Calculated properties

Ba2Au6Ga (P-3m1)
functional: r2SCAN
avg. Bader vol. (Ba): 23.8 Å3
avg. Bader vol. (Au): 24.7 Å3
avg. Bader vol. (Ga): 15.6 Å3

MgCo2Ga2 (P4/m, No. 83)
functional: r2SCAN
avg. Bader vol. (Mg): 5.8 Å3
avg. Bader vol. (Co): 15.8 Å3
avg. Bader vol. (Ga): 15.0 Å3

Y3Mg2Cu3 (P63/mcm)
functional: r2SCAN
avg. Bader vol. (Y): 19.5 Å3
avg. Bader vol. (Mg): 7.4 Å3
avg. Bader vol. (Cu): 32.3 Å3

Yb(SeO3)Cl (Pnma)
functional: r2SCAN
avg. Bader vol. (Yb): 12.5 Å3
avg. Bader vol. (Se): 16.1 Å3
avg. Bader vol. (Cl): 32.5 Å3
avg. Bader vol. (O): 15.5 Å3

Ca2NiRhSb2 (Ibam, No. 72)
functional: r2SCAN
avg. Bader vol. (Ca): 14.7 Å3
avg. Bader vol. (Ni): 15.1 Å3
avg. Bader vol. (Rh): 20.6 Å3
avg. Bader vol. (Sb): 34.8 Å3

Sc4IrZn3 (P4/mmm, No. 123)
functional: r2SCAN
avg. Bader vol. (Sc): 11.5 Å3
avg. Bader vol. (Ir): 26.6 Å3
avg. Bader vol. (Zn): 23.6 Å3

CaIn2Bi2 (I4/mmm, No. 139)
functional: r2SCAN+rVV10
avg. Bader vol. (Ca): 16.1 Å3
avg. Bader vol. (In): 27.2 Å3
avg. Bader vol. (Bi): 41.9 Å3

Ni4RhCu7 (P-1, No. 2)
functional: r2SCAN
avg. Bader vol. (Ni): 11.2 Å3
avg. Bader vol. (Rh): 15.0 Å3
avg. Bader vol. (Cu): 10.9 Å3

Na2CrSb2S6 (C2/m)
functional: r2SCAN
avg. Bader vol. (Na): 9.6 Å3
avg. Bader vol. (Cr): 9.8 Å3
avg. Bader vol. (Sb): 18.7 Å3
avg. Bader vol. (S): 29.8 Å3

Rb4AuH3 (Pmmm)
functional: r2SCAN+rVV10
avg. Bader vol. (Rb): 31.9 Å3
avg. Bader vol. (Au): 46.8 Å3
avg. Bader vol. (H): 24.0 Å3

MgAlC (R-3m)
functional: r2SCAN+rVV10
avg. Bader vol. (Mg): 14.1 Å3
avg. Bader vol. (Al): 4.2 Å3
avg. Bader vol. (C): 22.6 Å3

AcOsSi2 (P21/m, No. 11)
functional: r2SCAN
avg. Bader vol. (Ac): 23.7 Å3
avg. Bader vol. (Os): 23.3 Å3
avg. Bader vol. (Si): 17.4 Å3

C12H10B2N2O2 (P21/c, No. 14)
functional: r2SCAN+rVV10
avg. Bader vol. (C): 10.5 Å3
avg. Bader vol. (H): 5.9 Å3
avg. Bader vol. (B): 6.2 Å3
avg. Bader vol. (O): 16.5 Å3
avg. Bader vol. (N): 16.4 Å3

FrKAu2 (Amm2, No. 38)
functional: r2SCAN
avg. Bader vol. (Fr): 44.6 Å3
avg. Bader vol. (K): 24.5 Å3
avg. Bader vol. (Au): 40.6 Å3

ScNiRhAu (Pmmm, No. 47)
functional: r2SCAN
avg. Bader vol. (Sc): 9.5 Å3
avg. Bader vol. (Ni): 12.8 Å3
avg. Bader vol. (Rh): 17.6 Å3
avg. Bader vol. (Au): 19.6 Å3

Ni5Pt4Cu4 (I4/m, No. 87)
functional: r2SCAN
avg. Bader vol. (Ni): 10.3 Å3
avg. Bader vol. (Pt): 16.8 Å3
avg. Bader vol. (Cu): 10.7 Å3

ScMn6Sn4Ge2 (P6/mmm, No. 191)
functional: r2SCAN
avg. Bader vol. (Sc): 12.2 Å3
avg. Bader vol. (Mn): 13.3 Å3
avg. Bader vol. (Sn): 23.0 Å3
avg. Bader vol. (Ge): 20.4 Å3

Zr7Co2Pt2 (Imm2, No. 44)
functional: r2SCAN
avg. Bader vol. (Zr): 16.6 Å3
avg. Bader vol. (Co): 22.3 Å3
avg. Bader vol. (Pt): 27.8 Å3

TiMoIr6 (P4/mmm)
functional: r2SCAN
avg. Bader vol. (Ti): 8.4 Å3
avg. Bader vol. (Mo): 11.4 Å3
avg. Bader vol. (Ir): 15.8 Å3

CaNi2Ga3 (Cmcm, No. 63)
functional: r2SCAN
avg. Bader vol. (Ca): 14.4 Å3
avg. Bader vol. (Ni): 14.9 Å3
avg. Bader vol. (Ga): 17.6 Å3

SrCu2In2 (C2/m)
functional: r2SCAN
avg. Bader vol. (Sr): 20.2 Å3
avg. Bader vol. (Cu): 18.5 Å3
avg. Bader vol. (In): 27.9 Å3

AlW4S8 (F-43m)
functional: r2SCAN
avg. Bader vol. (Al): 5.5 Å3
avg. Bader vol. (W): 13.2 Å3
avg. Bader vol. (S): 21.7 Å3

Hf6FeP2 (P-62m, No. 189)
functional: r2SCAN
avg. Bader vol. (Hf): 16.2 Å3
avg. Bader vol. (Fe): 19.2 Å3
avg. Bader vol. (P): 22.4 Å3

Mg5Au2Zn (Pbam, No. 55)
functional: r2SCAN
avg. Bader vol. (Mg): 6.6 Å3
avg. Bader vol. (Au): 40.0 Å3
avg. Bader vol. (Zn): 32.9 Å3